Computed values

- CsKCeF6 (P-31c): r2SCAN shifted to the HSE06 gap onset of direct absorption at 1 per μm 5.79 eV, theoretical onset above band gap 0.26 eV, onset of direct absorption at 10 per μm 6.03 eV, direct absorption at 589 nm 0.00 per μm, efficiency of an ideal solar cell 0.5 μm thick by direct absorption 0.0 %
- RbC4N5 (P21/c, No. 14): r2SCAN shifted to the HSE06 gap onset of direct absorption at 1 per μm 5.03 eV, theoretical onset above band gap 0.04 eV, onset of direct absorption at 10 per μm 5.08 eV, direct absorption at 589 nm 0.00 per μm, efficiency of an ideal solar cell 0.5 μm thick by direct absorption 0.0 %
- KNi3AlSi3O10(OH)2 (P1, No. 1): r2SCAN+U shifted to the HSE06 gap onset of direct absorption at 1 per μm 5.83 eV, theoretical onset above band gap 1.27 eV, onset of direct absorption at 10 per μm 6.18 eV, direct absorption at 589 nm 0.00 per μm, efficiency of an ideal solar cell 0.5 μm thick by direct absorption 0.0 %
- CsVO2(SeO3) (P21, No. 4): r2SCAN shifted to the HSE06 gap onset of direct absorption at 1 per μm 4.53 eV, theoretical onset above band gap 0.03 eV, onset of direct absorption at 10 per μm 4.58 eV, direct absorption at 589 nm 0.00 per μm, efficiency of an ideal solar cell 0.5 μm thick by direct absorption 0.0 %
- strontium magnesium uranium oxide SrMgUO5 (C2/c, No. 15): r2SCAN shifted to the HSE06 gap onset of direct absorption at 1 per μm 4.47 eV, theoretical onset above band gap 0.42 eV, onset of direct absorption at 10 per μm 4.93 eV, direct absorption at 589 nm 0.00 per μm, efficiency of an ideal solar cell 0.5 μm thick by direct absorption 0.0 %
- RbHTeOF4 (C2/c, No. 15): r2SCAN shifted to the HSE06 gap onset of direct absorption at 1 per μm 6.88 eV, theoretical onset above band gap 0.29 eV, onset of direct absorption at 10 per μm 6.96 eV, direct absorption at 589 nm 0.00 per μm, efficiency of an ideal solar cell 0.5 μm thick by direct absorption 0.0 %
- C5H7FO4 (P21/c, No. 14): r2SCAN+rVV10 shifted to the HSE06 gap onset of direct absorption at 1 per μm 6.65 eV, theoretical onset above band gap 0.03 eV, onset of direct absorption at 10 per μm 6.71 eV, direct absorption at 589 nm 0.00 per μm, efficiency of an ideal solar cell 0.5 μm thick by direct absorption 0.0 %
- rubidium hafnium fluoride Rb5Hf2F13 (C2/m, No. 12): r2SCAN shifted to the HSE06 gap onset of direct absorption at 1 per μm 8.85 eV, theoretical onset above band gap 0.47 eV, onset of direct absorption at 10 per μm 9.68 eV, direct absorption at 589 nm 0.00 per μm, efficiency of an ideal solar cell 0.5 μm thick by direct absorption 0.0 %